bare Cu(111), reaction AlMe2(OiPr) → AlMe(OiPr)* + Me* (AlMe2(OiPr) = isopropoxodimethylaluminium) at a full inhibitor layer of acetylacetone (enol) (bound by Hacac → C5H7O2* + ½ H2; 2.7 per nm²), 1.48 nm² cell, gas at 10 Pa by transition-state theory on optB88-vdW//r2SCAN+rVV10 (remark: not checked against measurements; from a constrained structure, not a true saddle; the inhibitors move aside, over an unknown barrier; the product can fall back, so it assumes a further step that takes 1 s; the top may be a constrained point on the way into the layer; with estimated vibrations) → log₁₀ of the net reaction rate per surface site (s⁻¹) at 150 °C, side reactions ignored -4.4, log₁₀ of the net reaction rate per surface site (s⁻¹) at 250 °C, side reactions ignored -2.9, log₁₀ of the net reaction rate per surface site (s⁻¹) at 350 °C, side reactions ignored -4.4
W (110), bare, reaction Mo(NMe2)4 → C8H23MoN4* + H* (by C-H scission; Mo(NMe2)4 = tetrakis(dimethylamido)molybdenum) at a full inhibitor layer of (dimethylamino)trimethylsilane (bound by SiMe3(NMe2) → SiC5H14N* + ½ H2; 2.0 per nm²), 1.48 nm² surface unit cell, gas-phase pressure of 10 Pa by transition-state theory on rev-vdW-DF2//r2SCAN+rVV10 (remark: not checked against measurements; a product has no bond to the surface, and might desorb; an unconfirmed saddle; with estimated vibrations) → log₁₀ of the net reaction rate per surface site (s⁻¹) at 150 °C, side reactions ignored -18.2, log₁₀ of the net reaction rate per surface site (s⁻¹) at 250 °C, side reactions ignored -15.9, log₁₀ of the net reaction rate per surface site (s⁻¹) at 350 °C, side reactions ignored -14.3
AlN(0001) with θ(NH2) = 0.75 and θ(NH3) = 0.25 per top-layer Al atom, reaction MoO2Br2 → MoO2Br2* (in which the surface's N-H bond parts), 1.00 nm² surface unit cell, gas-phase pressure of 10 Pa by transition-state theory on HSE06-D3(BJ)//r2SCAN+rVV10 (remark: r2SCAN+rVV10 missed its lab check on sticking probabilities; includes a surface proton's move; the polar slab has an unscreened field; the product can fall back, so it assumes a further step that takes 1 s; with estimated vibrations) → log₁₀ of the net reaction rate per surface site (s⁻¹) at 150 °C, side reactions ignored -2.2, log₁₀ of the net reaction rate per surface site (s⁻¹) at 250 °C, side reactions ignored -4.5, log₁₀ of the net reaction rate per surface site (s⁻¹) at 350 °C, side reactions ignored -6.1, log₁₀ of the net reaction rate per surface site (s⁻¹) at 450 °C, side reactions ignored -7.3
Ru (0001), bare, reaction HfCp(NMe2)3 → C11H22HfN3* + H* (by C-H scission; HfCp(NMe2)3 = (cyclopentadienyl)tris(dimethylamido)hafnium) at a full inhibitor layer of pyridine (bound by pyridine → pyridine*; 2.5 per nm²), less one molecule per cell,, 1.57 nm² surface unit cell, gas-phase pressure of 10 Pa by transition-state theory on r2SCAN+rVV10 (remark: not checked against measurements; assumes that the H is carried off; with estimated vibrations) → log₁₀ of the net reaction rate per surface site (s⁻¹) at 150 °C, side reactions ignored 4.1, log₁₀ of the net reaction rate per surface site (s⁻¹) at 250 °C, side reactions ignored 4.1, log₁₀ of the net reaction rate per surface site (s⁻¹) at 350 °C, side reactions ignored 4.0
methylated a-SiO2 representing SiOCH, with surface densities of 2.8 nm⁻² for Si-CH3 and 1.4 nm⁻² for OH, reaction OH* + nPrCOOH → C4H7O2* + H2O (nPrCOOH = butanoic acid), 1.45 nm² surface unit cell, gas-phase pressure of 10 Pa by transition-state theory on HSE06-D3(BJ)//r2SCAN+rVV10 (remark: r2SCAN+rVV10 missed its lab check on sticking probabilities; one patch of a glass that a learned potential made; the slab may have a lower form) → log₁₀ of the net reaction rate per surface site (s⁻¹) at 150 °C, side reactions ignored -0.1, log₁₀ of the net reaction rate per surface site (s⁻¹) at 250 °C, side reactions ignored -0.4, log₁₀ of the net reaction rate per surface site (s⁻¹) at 350 °C, side reactions ignored -0.6, log₁₀ of the net reaction rate per surface site (s⁻¹) at 450 °C, side reactions ignored -0.7
m-ZrO2(-111) hydroxylated with 4.5 bridging OH nm⁻², reaction [C2H5O]* + Ru(EtCp)2 → EtCp* + [C2H5O]Ru(EtCp) (Ru(EtCp)2 = bis(ethylcyclopentadienyl)ruthenium) at a full inhibitor layer of ethanol (bound by EtOH + OH* → C2H5O* + H2O; 4.5 per nm²), less one molecule per cell,, 1.33 nm² surface unit cell, gas-phase pressure of 10 Pa by transition-state theory on HSE06-D3(BJ)//r2SCAN+rVV10 (remark: not checked against measurements; a higher saddle may lie on the way; from a constrained structure, not a true saddle; the constraint may raise the top; the separated products may be too high; with estimated vibrations) → log₁₀ of the net reaction rate per surface site (s⁻¹) at 150 °C, side reactions ignored -39.2, log₁₀ of the net reaction rate per surface site (s⁻¹) at 250 °C, side reactions ignored -32.1, log₁₀ of the net reaction rate per surface site (s⁻¹) at 350 °C, side reactions ignored -27.2
amorphous HfO2 with 6.7×10¹⁴ OH/cm², reaction O-H* + Hf(MeCp)2Me(OMe) → O-Hf(MeCp)2Me* + MeOH (Hf(MeCp)2Me(OMe) = methoxo(methyl)bis(methylcyclopentadienyl)hafnium), 1.19 nm² surface unit cell, gas-phase pressure of 10 Pa by transition-state theory on optB88-vdW//r2SCAN+rVV10 (remark: r2SCAN+rVV10 missed its lab check on sticking probabilities; a lower path may exist; one patch of a glass that a learned potential made) → log₁₀ of the net reaction rate per surface site (s⁻¹) at 150 °C, side reactions ignored -1.5, log₁₀ of the net reaction rate per surface site (s⁻¹) at 250 °C, side reactions ignored 1.5, log₁₀ of the net reaction rate per surface site (s⁻¹) at 350 °C, side reactions ignored 1.2, log₁₀ of the net reaction rate per surface site (s⁻¹) at 450 °C, side reactions ignored 0.6
amorphous MoO3 with 4.1 OH/nm² (model of the native oxide on Mo), reaction O-H* + Hf(NMe2)4 → O-Hf(NMe2)3* + HNMe2 (Hf(NMe2)4 = tetrakis(dimethylamido)hafnium) at a full inhibitor layer of butanethiol (bound by BuSH + OH* → C4H9S* + H2O; 4.1 per nm²), less one molecule per cell,, 1.46 nm² surface unit cell, gas-phase pressure of 10 Pa by transition-state theory on r2SCAN+rVV10 (remark: not checked against measurements; an upper limit; one patch of a glass that a learned potential made; with estimated vibrations) → log₁₀ of the net reaction rate per surface site (s⁻¹) at 150 °C, side reactions ignored 4.1, log₁₀ of the net reaction rate per surface site (s⁻¹) at 250 °C, side reactions ignored 4.1, log₁₀ of the net reaction rate per surface site (s⁻¹) at 350 °C, side reactions ignored 4.0
bare TiN(100) slab, reaction [C2H6N]* + Mo(PhEt)2 → [C2H6N]Mo(PhEt)* + PhEt (Mo(PhEt)2 = bis(ethylbenzene)molybdenum) at a full inhibitor layer of bis(dimethylamino)dimethylsilane (bound by SiMe2(NMe2)2 → SiC4H12N* + C2H6N*; 1.1 per nm²), 1.78 nm² surface unit cell, gas-phase pressure of 10 Pa by transition-state theory on optB88-vdW//r2SCAN+rVV10 (remark: not checked against measurements; a structure isn't fully relaxed; from a constrained structure, not a true saddle; the true top may be higher; with estimated vibrations) → log₁₀ of the net reaction rate per surface site (s⁻¹) at 150 °C, side reactions ignored -15.6, log₁₀ of the net reaction rate per surface site (s⁻¹) at 250 °C, side reactions ignored -13.0, log₁₀ of the net reaction rate per surface site (s⁻¹) at 350 °C, side reactions ignored -11.2
Mo (110), bare, reaction MoO2Cl2 → MoOCl2* + O* at a full inhibitor layer of acetylacetone (enol) (bound by Hacac → C5H7O2* + ½ H2; 3.3 per nm²), 1.54 nm² surface unit cell, gas-phase pressure of 10 Pa by transition-state theory on rev-vdW-DF2//r2SCAN+rVV10 (remark: not checked against measurements; from a constrained structure, not a true saddle; the adsorbed precursor is ionized, so this holds only at about one per cell; the inhibitors move aside, over an unknown barrier; the product can fall back, so it assumes a further step that takes 1 s; the top may be a constrained point on the way into the layer; with estimated vibrations) → log₁₀ of the net reaction rate per surface site (s⁻¹) at 250 °C, side reactions ignored -2.9, log₁₀ of the net reaction rate per surface site (s⁻¹) at 400 °C, side reactions ignored -2.7, log₁₀ of the net reaction rate per surface site (s⁻¹) at 550 °C, side reactions ignored -4.5
amorphous Al2O3 with 7.2×10¹⁴ OH/cm², reaction MoO2Br2 → MoO2Br* + Br* at a full inhibitor layer of bis(dimethylamino)dimethylsilane (bound by SiMe2(NMe2)2 + H* → SiC4H12N* + C2H7N; 1.8 per nm²), less one molecule per cell,, 1.11 nm² surface unit cell, gas-phase pressure of 10 Pa by transition-state theory on HSE06-D3(BJ)//r2SCAN+rVV10 (remark: not checked against measurements; one patch of a glass that a learned potential made; the product can fall back, so it assumes a further step that takes 1 s; the slab has a lower form; with estimated vibrations) → log₁₀ of the net reaction rate per surface site (s⁻¹) at 250 °C, side reactions ignored -3.9, log₁₀ of the net reaction rate per surface site (s⁻¹) at 400 °C, side reactions ignored -4.6, log₁₀ of the net reaction rate per surface site (s⁻¹) at 550 °C, side reactions ignored -6.3
amorphous Ta2O5 with 4.7 OH per nm², reaction MoCl5 → MoCl4* + Cl* at a full inhibitor layer of butanethiol (bound by BuSH + OH* → C4H9S* + H2O; 3.1 per nm²), less one molecule per cell,, 1.27 nm² cell, gas at 10 Pa by transition-state theory on HSE06-D3(BJ)//r2SCAN+rVV10 (remark: not checked against measurements; from a constrained structure, not a true saddle; in the adsorbed product the ligand only bridges to the surface; one patch of a glass that a learned potential made; other bonds change too; the constraint may raise the top; the product can fall back, so it assumes a further step that takes 1 s; the slab has a lower form; the top lies beyond the product, and no barrier on the way was located; with estimated vibrations) → log₁₀ of the net reaction rate per surface site (s⁻¹) at 250 °C, side reactions ignored 4.1